DFT results

Within HSE06, SnPb4Te5 in I4/mmm, no. 139 is found to have a calculated band gap of 0.8 eV. In the lab, Pb0.8Sn0.2Te (alloy, Fm-3m) shows a band gap of 0.21 eV (300 K, p-type, near-surface region, from extrapolation of capacitance curve, electrolyte capacitance-voltage).
Within r2SCAN, the (111) facet of A15 PdV3 in Pm-3n, no. 223 is found to have a work function of 4.0 eV.
Within r2SCAN, Ba2O5S in C2/m, no. 12 is found to have a density of 4.54 g/cm³, an energy above competing phases of 28 meV/atom and a cohesive energy of 5.13 eV/atom.
Within r2SCAN+rVV10, GaNi2Pu in P6_3/mmc, no. 194 is found to have a bulk modulus of 101 GPa.